First-principles data

Calculations on the (001) surface plane of Ca(NH3)2(BH4)2 in Pbcn (H termination above H and N) with r²SCAN+rVV10 yield an E_cleav of 20.7 meV Å⁻² and an isotropic surface stress f (tensile positive) of 0.2 N/m.

Calculations on the (101) surface plane of ordered Mg0.5Cd0.5GeP2 in I-4 (a half layer of P termination above Mg, from the bulk band edges) with DFT-HSE06 yield a VBM depth below vacuum of 5.17 eV.

With DFT-r2SCAN, we obtain for the (100) surface plane of Ca2Fe2Si2C in C2/m (a half layer of C termination above Ca) an E_vac − EF of 2.84 eV.

With r²SCAN with HSE06 band edges, we obtain for a boron vacancy in Ba(BF4)2 in C2/m a free-to-bound emission linewidth at 300 K (hole capture in charge state -3) of 0.78 eV.

With r²SCAN+U, we obtain for BaCr(PO4)2 in C2/m a net magnetic moment μ of 0.17 μ_B/atom.

Calculations on a neutral cadmium vacancy in wurtz-stannite Ag2CdSiS4 (Cd-rich conditions) with DFT-r2SCAN yield a defect formation energy without geometry optimisation of 3.39 eV and a ΔM_tot of 0.0 μ_B.

Calculations on migration of the sulfur interstitial in rutile GeO2 (neutral charge state) with DFT-r2SCAN yield a migration barrier height along [0 0 1] of 0.90 eV and a three-dimensional diffusion barrier (upper limit) of 1.71 eV.

Calculations on the (101) surface plane of AgZn2AlS4 in I-42m (a half layer of Ag termination above S) with DFT-r2SCAN yield a shift of the outer Ag atoms toward the vacuum, relative to the slab midplane of -0.75 Å.

Calculations on the (001) surface plane of CaBe2Ge2-type LaNi2As2 (Ni termination above 2 As) with DFT-r2SCAN yield an E_vac − EF of 4.44 eV.

With r²SCAN+rVV10, we obtain for the (100) surface of C4H5LiO2 in C2/c (ending in H over HC) a shift of the outer H atoms toward the vacuum, relative to the slab midplane of 0.01 Å.

With DFT-r2SCAN, we obtain for the (310) surface of B2 TiPt in Pm-3m (ending in TiPt over TiPt) an E_vac − EF of 4.06 eV.

Calculations on barium incorporated on the rubidium sublattice in scheelite-type RbIO4 with r²SCAN with HSE06 band edges (remark: further charges may be stable) yield a number of unpaired spins in charge state +1 of 0.00 and a number of unpaired spins in charge state 0 of 1.

Calculations on the random-alloy phase of Sc0.25Zr0.75Al3 in Pm-3m with DFT-r2SCAN yield an average scandium–aluminum nearest-neighbour (NN) separation of 2.88 Å and an average zirconium–aluminum nearest-neighbour (NN) separation of 2.89 Å.

Calculations on fluorine incorporated on the selenium sublattice in YBiSe3 in P21/m (crystallographic site 2e at (0.98, 0.25, 0.66), synthesis conditions most favoring the defect) with r²SCAN+rVV10 with HSE06 band edges (remark: further charges may be stable) yield a formation energy (EF = Eg/2) of 0.95 eV.

Calculations on Ge migration by the interstitial mechanism in Ga2O3 (β-phase, charge +4) with DFT-HSE06 (remark: In r2SCAN a form with the displaced host atom further from the guest, or the host further rearranged, lies up to 0.1 eV below the lowest compact form; r2SCAN's value in the smaller cell, where this and the later corrections are taken, differs from the larger cell's by 0.27 eV; this method missed its lab check) yield an E_mig for diffusion along [0 0 1] of 0.88 eV.

Calculations on the (001) surface plane of BaPb in Cmcm (BaPb termination above BaPb) with DFT-r2SCAN yield an E_vac − EF of 2.95 eV.

Calculations on N on O's site in PdSeO3 in P21/m (site 2e at 0.29 0.25 0.94) with r²SCAN+rVV10 with HSE06 band edges yield a free-to-bound emission linewidth at 300 K (hole capture in charge state -1) of 0.36 eV.

With DFT-HSE06, we obtain for the (110) surface of PtSnTe in P213 (ending in half a plane of Sn over Pt2SnTe, from the bulk band edges) a CBM depth below vacuum of 4.42 eV.

With r²SCAN+rVV10, we obtain for the random-alloy phase of CdSe0.114S0.886 in F-43m an average cadmium–selenium nearest-neighbour (NN) separation of 2.63 Å and an average cadmium–sulfur nearest-neighbour (NN) separation of 2.54 Å.

Calculations on the (11-20) surface plane of Cs2KVF6 in R-3m (2 F termination above Cs2KVF2, from the bulk band edges) with r²SCAN+U yield a CBM depth below vacuum of 2.77 eV.

With r²SCAN with HSE06 band edges, we obtain for lithium incorporated on the magnesium sublattice in wurtzite-derived Mg2PN3 (growth conditions most conducive to defect formation) (remark: further charges may be stable) a ΔEf(q = 0) with the Fermi energy at the VBM of 1.77 eV and a ΔEf(q = -1) with the Fermi energy at the VBM of 2.44 eV.

Calculations on the (001) surface plane of Cu2CdGeTeSe3 in Cm (a half layer of Cu termination above 2 Se, from the bulk band edges) with r²SCAN+rVV10 yield a CBM depth below vacuum of 4.77 eV.

Calculations on the (010) surface plane of Sr2Ag(AsO4)2 in C2/m (a half layer of O termination above Sr2AgAs2O4) with DFT-r2SCAN yield an empty surface state depth below EC of 0.30 eV and an isotropic surface stress f (tensile positive) of 0.8 N/m.

With r²SCAN+U, we obtain for the (10-11) surface plane of hexagonal FeInO3 (a half layer of In termination above 2 O) a surface energy σ of 1.48 J/m².

With r²SCAN with HSE06 band edges, we obtain for a native silver interstitial in chalcopyrite AgAlSe2 in I-42d (growth conditions most conducive to defect formation) a formation energy (EF = Eg/2) of 1.13 eV.

With DFT-r2SCAN, we obtain for Sc5GeSe5 in C2/m a Sc–Se nearest-neighbor distance of 2.66 Å and a Sc–Ge nearest-neighbor distance of 2.67 Å.

With DFT-r2SCAN, we obtain for dilute fluorine incorporated on the oxygen sublattice in RuO2 in P42/mnm (remark: with a chemical potential of -1.79 eV for the replaced atom) a solution energy E_sol (elemental solute reference) of -2.57 eV.

With r²SCAN with HSE06 band edges, we obtain for Li on Zn's site in MgZn3O4 in Pmn21 (site 4b at 0.25 0.33 0.5) (remark: further charges may be stable) a PL band width W(300 K) for electron capture by the 0 state of 0.51 eV.

Calculations on the (001) surface of BaZnOS in Cmcm (ending in half a plane of BaZnS over O, from the bulk band edges) with DFT-r2SCAN yield a CBM depth below vacuum of 1.51 eV.

Calculations on Al on Cu's site in Cu2Al2Te3S in C2 (in the growth that favours it most) with r²SCAN+rVV10 with HSE06 band edges (remark: further charges may be stable) yield a ΔEf(q = +2) with the Fermi energy at the VBM of 0.29 eV, a ΔEf(q = 0) with the Fermi energy at the VBM of 2.73 eV, a ΔEf(q = -1) with the Fermi energy at the VBM of 5.02 eV, a ΔEf(q = -2) with the Fermi energy at the VBM of 6.67 eV and a ΔEf(q = -3) with the Fermi energy at the VBM of 9.48 eV.

With DFT-r2SCAN, we obtain for the (001) surface of La2Rh5B4 in Fmmm (ending in half a plane of Rh over La) an isotropic surface stress f (tensile positive) of 4.6 N/m.

Calculations on the B–Nb antisite pair in Nb5B6 in Cmmm (charge: 0) with DFT-r2SCAN (remark: ends as another defect, in which an exchanged atom lies far from the site that it was given) yield a defect formation energy E_form of a closely spaced antisite pair of 8.56 eV.